{"compound": "CdBr2", "space_group": "P63mc", "method": "rVV10", "electron effective mass [m_e]": 0.24}
{"compound": "SrSnSeS", "space_group": "Cm", "method": "r2SCAN-L", "electron effective mass [m_e]": 0.22}
{"compound": "trigonal Sn₃SSe₅", "space_group": "P31m, No. 157", "method": "rev-vdW-DF2", "electron effective mass [m_e]": 0.28}
{"compound": "tetragonal Y₄Cu₄O₄Se₃S", "space_group": "I4mm, No. 107", "method": "r2SCAN+rVV10", "electron effective mass [m_e]": 0.29}
{"compound": "rhombohedral YLuO₃", "space_group": "R3c, No. 161", "method": "r2SCAN", "electron effective mass [m_e]": 0.47}
{"compound": "monoclinic WMoSe₂Te₂", "space_group": "Cm, No. 8", "system": "two-dimensional structure, N = 2 layers", "method": "r2SCAN-L", "electron effective mass [m_e]": 0.55}
{"compound": "Cu2ZnCdGa2S6", "space_group": "P1", "method": "r2SCAN", "electron effective mass [m_e]": 0.16}
{"compound": "orthorhombic Y₂S₂Se", "space_group": "Immm, No. 71", "method": "HSEsol", "electron effective mass [m_e]": 0.43}
{"compound": "rhombohedral Hf₂PtNiSi₂", "space_group": "R3m, No. 160", "method": "LDA", "remark": "doubtful", "electron effective mass [m_e]": 1.38}
{"compound": "monoclinic Sn₃O₄", "space_group": "P2₁/c, No. 14", "method": "rev-vdW-DF2", "electron effective mass [m_e]": 0.58}
{"compound": "monoclinic CdAl₄Sb₄Se", "space_group": "Cm, No. 8", "method": "HSE06", "electron effective mass [m_e]": 0.15}
{"compound": "monoclinic SnGeO₃", "space_group": "P2₁/c, No. 14", "system": "two-dimensional structure, layer count 1", "method": "rVV10", "electron effective mass [m_e]": 0.76}